| Formula | Space group | Functional | Remark | net magnetic moment μ [μ_B/atom] |
|---|---|---|---|---|
| orthorhombic RbSnF3 | Pmmn, #59 | DFT (r2SCAN) | - | 0.00 |
| orthorhombic NaAsS2 | Fdd2, #43 | DFT-PBEsol | - | 0.00 |
| tetragonal La2Bi | I4/mmm, #139 | r2SCAN+rVV10 | - | 0.31 |
| rhombohedral Sr2BiScO6 | R-3, #148 | DFT (r2SCAN) | - | 0.00 |
| cubic InBH4 | F-43m, #216 | DFT (r2SCAN) | - | 0.00 |
| PdS | P42/mmc | r2SCAN+rVV10 | - | 0.00 |
| GeB2O3(OH)2 | Cm | DFT (r2SCAN) | - | 0.00 |
| tetragonal LaAu2Si2 | I4/mmm, #139 | r2SCAN+rVV10 | - | 0.00 |
| hexagonal KCu3Sb5 | P6/mmm, #191 | DFT (r2SCAN) | - | 0.00 |
| tetragonal SrAg2Br4 | I422, #97 | r2SCAN+rVV10 | - | 0.00 |
| Li2YbIn | Fm-3m | DFT (r2SCAN) | the magnetic order is undecided | 0.00 |
| tetragonal YNiBN | P4/nmm, #129 | DFT (r2SCAN) | - | 0.00 |
| tetragonal CdAl2S4 | I-42m, #121 | DFT (r2SCAN) | - | 0.00 |
| tetragonal TlCu2Te2 | I4/mmm, #139 | r2SCAN+rVV10 | - | 0.00 |
| tetragonal KTl2NbTe4 | I-42m, #121 | r2SCAN+rVV10 | - | 0.00 |
| Li3IrSn | R3m | DFT (r2SCAN) | - | 0.00 |